KBiF₄ [R3̄m] was studied in DFT (r2SCAN), where its average volume per atom equals 17.1 Å³/atom.
Within a calculation of effective masses (r2SCAN on HSE06's structure, without spin-orbit coupling), Li₁₄Cd₄O₉ [C2/m] is found to have a hole effective mass in the lightest direction of 0.26 m0, an energy separation between the highest and second-highest valence bands at the VBM k-point of 2.96 eV, a closest approach in energy of the next band to the lowest conduction band in the vicinity of the CBM of 1.35 eV, a smallest separation ΔE_min to the next band for near-edge hole states of 2.58 eV, an energy of the lowest opposite-spin conduction state above the conduction band minimum of 0.00 eV and a splitting between the spin-up and spin-down valence band maxima of 0.00 eV.
Na₂MgGeS₄ [Pc] was studied in DD-RSH-CAM with spin-orbit coupling, where its calculated difference between the lowest direct and fundamental band gaps (E_dir − Eg) in DD-RSH-CAM equals 0.00 eV.
Within r2SCAN+rVV10, Bi₇Ni₂I₄ [C2/m] is found to have a net magnetic moment μ of 0.00 μ_B/atom.
TiAu₂Cd(1 1 0) surface [Fm3̄m] was studied in DFT (PBEsol), where its work function Φ equals 4.47 eV.
Within r2SCAN+rVV10, PdSi3P4 [I-42m] is found to have a low-frequency dielectric constant of 20.0.
Within r2SCAN+rVV10, titanium triselenide [P2₁/m] (nonmagnetic calculation) is found to have a volumetric mass density of 5.44 g/cm^3 and an E_coh per atom of 4.22 eV atom⁻¹.
MgTi2C [P63/mmc] was studied in DFT (r2SCAN), where its enthalpy of formation equals -0.54 eV atom⁻¹.